Simulation summary

beta-Si₃N₄, (Ge_{Si} + C_{Si}) complex, total magnetic moment 1 μB for q = +1 and 0 μB for q = 0, metastable configuration at q = 0 by HSE06 (remark: one vibration describes it poorly; from an extrapolated curve; such barriers missed their lab check, and real ones can be far lower) → classical hole-capture energy barrier from the crossing of the configuration-coordinate curves, initial charge 0 0.30 eV, ΔEb for h⁺ capture (Marcus), initial charge state 0 0.13 eV
tetragonal SrTiO₃, Re_{Ti} defect, total magnetization (μB): 2 for q = +1, 3 for q = 0 by HISS (remark: depends on the cell's size; may include a distortion of the host itself; from an extrapolated curve; such barriers missed their lab check, and real ones can be far lower) → classical hole-capture energy barrier from the crossing of the configuration-coordinate curves, initial charge 0 0.80 eV